DFT results

r2SCAN gives MnFe3BAs2 (space group P42/m) a ρ of 7.27 g cm⁻³, an E$_{hull}$ (compound itself excluded from the hull) of 100 meV atom⁻¹, an atomisation energy per atom of 4.33 eV atom⁻¹ and an electronic density of states at the Fermi level N(E$_F$) of 0.41 per eV per atom.
r2SCAN+rVV10 gives monoclinic NaBiS$_2$ (space group #13) a ρ of 5.30 g cm⁻³, an E$_{hull}$ (compound itself excluded from the hull) of 12 meV atom⁻¹ and an atomisation energy per atom of 3.34 eV atom⁻¹.
r2SCAN gives tetragonal Mg$_2$NiF$_6$ (space group #136) a ρ of 3.74 g cm⁻³, an E$_{hull}$ (compound itself excluded from the hull) of 3 meV atom⁻¹ and an atomisation energy per atom of 4.79 eV atom⁻¹.
r2SCAN predicts that TlBe31PTe31 (space group Cm) has a ρ of 5.07 g cm⁻³, an E$_{hull}$ (compound itself excluded from the hull) of 26 meV atom⁻¹ and an atomisation energy per atom of 3.46 eV atom⁻¹.
r2SCAN gives trigonal Li$_3$In$_3$Ga$_2$Nb$_4$O$_8$ (space group #147) a ρ of 6.34 g cm⁻³, an atomisation energy per atom of 5.27 eV atom⁻¹ and an electronic density of states at the Fermi level N(E$_F$) of 0.10 per eV per atom.
r2SCAN gives triclinic Tl$_9$BiHTe$_6$ (space group #1) (non-spin-polarized) a ρ of 8.43 g cm⁻³, an atomisation energy per atom of 2.45 eV atom⁻¹ and an electronic density of states at the Fermi level N(E$_F$) of 0.284 per eV per atom.
r2SCAN+rVV10 predicts that Mg2Sn3Se8 (space group P4332) has a ρ of 5.01 g cm⁻³, an E$_{hull}$ (compound itself excluded from the hull) of 123 meV atom⁻¹ and an atomisation energy per atom of 3.36 eV atom⁻¹.
r2SCAN gives HoMo15C8 (space group P1) a ρ of 9.22 g cm⁻³, an E$_{hull}$ (compound itself excluded from the hull) of 47 meV atom⁻¹ and an electronic density of states at the Fermi level N(E$_F$) of 0.50 per eV per atom.